## SnPtS2Se2 [Pm]
PBE+D3(BJ) results
Voigt–Reuss–Hill shear modulus: 28.56 GPa
Hill-averaged Young's modulus: 70.83 GPa
Poisson's ratio (Voigt–Reuss–Hill average): 0.240

## InB$_{3}$Sb$_{4}$ [Pm]
PET-MAD-S 1.6 (machine-learned potential) results
Voigt–Reuss–Hill shear modulus: 45.38 GPa
Hill-averaged Young's modulus: 112.9 GPa

## MnFe$_{2}$Ni$_{9}$ [P$\bar{3}$m1]
MEAM (force field) results
Voigt–Reuss–Hill shear modulus: 82.38 GPa
Hill-averaged Young's modulus: 214.7 GPa
elastic stiffness c11: 303.9 GPa
elastic stiffness c12: 126.0 GPa
elastic stiffness c13: 113.1 GPa
elastic stiffness c33: 321.4 GPa

## LaAs [Fm$\bar{3}$m], cell parameters taken from LaSb
PBE+D4 results
Voigt–Reuss–Hill shear modulus: 30.90 GPa
Hill-averaged Young's modulus: 70.91 GPa
elastic stiffness c11: 74.92 GPa
elastic stiffness c12: 12.80 GPa
elastic stiffness c44: 30.80 GPa

## In$_{6}$AlAs$_{7}$ [R3m]
PET-MAD-S 1.6+D3(BJ) (machine-learned potential) results
Voigt–Reuss–Hill shear modulus: 25.84 GPa
Hill-averaged Young's modulus: 67.76 GPa
elastic stiffness c11: 100.1 GPa
elastic stiffness c12: 43.06 GPa
elastic stiffness c13: 35.20 GPa
elastic stiffness c33: 111.1 GPa

## L12 MnNi3 [Pm-3m]
MACE-MPA-0 (machine-learned potential) results
Voigt–Reuss–Hill shear modulus: 99.79 GPa
Hill-averaged Young's modulus: 255.0 GPa
elastic stiffness c11: 285.9 GPa
elastic stiffness c12: 144.1 GPa
elastic stiffness c44: 125.5 GPa

## BaSrIn$_{4}$Bi$_{4}$ [P$\bar{3}$m1]
PET-OMat-S (machine-learned potential) results
Voigt–Reuss–Hill shear modulus: 15.20 GPa
Hill-averaged Young's modulus: 38.88 GPa
elastic stiffness c11: 54.08 GPa
elastic stiffness c12: 22.07 GPa
elastic stiffness c13: 17.51 GPa
elastic stiffness c33: 44.18 GPa

## TaP [I4$_{1}$md]
PBE results
Voigt–Reuss–Hill shear modulus: 119.9 GPa
Hill-averaged Young's modulus: 300.9 GPa
elastic stiffness c11: 355.0 GPa
elastic stiffness c12: 162.2 GPa
elastic stiffness c13: 132.4 GPa
elastic stiffness c33: 294.8 GPa

## cubic perovskite PbHfO$_{3}$
r²SCAN results
Voigt–Reuss–Hill shear modulus: 96.87 GPa
Hill-averaged Young's modulus: 247.4 GPa
elastic stiffness c11: 357.9 GPa
elastic stiffness c12: 98.21 GPa
elastic stiffness c44: 79.51 GPa

## Ti$_{2}$MoN$_{3}$ [P$\bar{3}$m1]
SevenNet-0 (machine-learned potential) results
Voigt–Reuss–Hill shear modulus: 90.93 GPa
Hill-averaged Young's modulus: 247.1 GPa
elastic stiffness c11: 406.6 GPa
elastic stiffness c12: 210.9 GPa
elastic stiffness c13: 249.6 GPa
elastic stiffness c33: 390.1 GPa

## MgMn$_{3}$S$_{4}$ [P$\bar{4}$m2]
SevenNet-0 (machine-learned potential) results
Voigt–Reuss–Hill shear modulus: 17.82 GPa
Hill-averaged Young's modulus: 48.23 GPa
frequency of the highest optical mode at Γ in the computed cell: 306.7 1/cm
Poisson's ratio (Voigt–Reuss–Hill average): 0.353
longitudinal sound speed in the polycrystalline material: 5.176 km s⁻¹
polycrystalline transverse sound velocity: 2.465 km s⁻¹

## Ti$_{4}$V$_{3}$N$_{7}$ [C2/m]
PET-OMAD-S (machine-learned potential) results
Voigt–Reuss–Hill shear modulus: 144.6 GPa
Hill-averaged Young's modulus: 368.6 GPa
Poisson's ratio (Voigt–Reuss–Hill average): 0.275
longitudinal sound speed in the polycrystalline material: 8.907 km s⁻¹
polycrystalline transverse sound velocity: 4.962 km s⁻¹
Debye temperature Θ$_{D}$ from the average sound velocity: 792.7 K

## trigonal Se [P3221]
PBE+D3(BJ) results
Voigt–Reuss–Hill shear modulus: 20.98 GPa
Hill-averaged Young's modulus: 50.64 GPa
elastic stiffness c11: 39.08 GPa
elastic stiffness c12: 9.36 GPa
elastic stiffness c13: 26.10 GPa
measured: shear modulus = 9.2 GPa (trigonal, isotropic value for single-crystal data), Young's modulus = 24 GPa, C11 = 18.7 GPa (hexagonal, single crystal, 300 K), C12 = 7.3 GPa (trigonal, single crystal, 298 K), C13 = 26.2 GPa (hexagonal, single crystal, 300 K)

## Ga$_{4}$Sb$_{3}$P [P$\bar{4}$3m], cell parameters taken from Ga$_{4}$As$_{3}$P
SevenNet-0 (machine-learned potential) results
Voigt–Reuss–Hill shear modulus: 10.53 GPa
Hill-averaged Young's modulus: 30.62 GPa
elastic stiffness c11: 123.0 GPa
elastic stiffness c12: 105.4 GPa
elastic stiffness c44: 11.84 GPa
Poisson's ratio (Voigt–Reuss–Hill average): 0.454

## Sc$_{2}$TaNbO$_{8}$ [Pnc2]
MACE-MPA-0 (machine-learned potential) results
Voigt–Reuss–Hill shear modulus: 94.80 GPa
Hill-averaged Young's modulus: 243.0 GPa
Poisson's ratio (Voigt–Reuss–Hill average): 0.282
longitudinal sound speed in the polycrystalline material: 7.384 km s⁻¹
polycrystalline transverse sound velocity: 4.070 km s⁻¹
Debye temperature Θ$_{D}$ from the average sound velocity: 591.6 K

## Fe5Co4Mn [P4/mmm]
MACE-MPA-0 (machine-learned potential) results
Voigt–Reuss–Hill shear modulus: 96.70 GPa
Hill-averaged Young's modulus: 245.9 GPa
elastic stiffness c11: 256.3 GPa
elastic stiffness c12: 142.7 GPa
elastic stiffness c13: 142.0 GPa
elastic stiffness c33: 247.8 GPa